Calculated properties

r2SCAN run on Fe2Pd (space group No. 139) finished: volume = 13.2 Å³ per atom
r2SCAN run on CrB-type VB (space group Cmcm), spin-orbit: if heavy finished: phonon-limited resistivity at 300 K along the best direction in r2SCAN, with any correction for spin-orbit coupling = 8.84 μΩ cm, ratio of the highest to the lowest resistivity by direction in r2SCAN, with any correction for spin-orbit coupling = 1.52, phonon-limited resistivity at 77 K by Ziman's formula in r2SCAN, with any correction for spin-orbit coupling = 0.36 μΩ cm, rise of the phonon-limited resistivity with temperature at 300 K = 0.494 % per K, Drude lifetime of the electrons at 300 K in r2SCAN, with any correction for spin-orbit coupling = 28.2 fs, plasma energy in r2SCAN, with any correction for spin-orbit coupling = 4.15 eV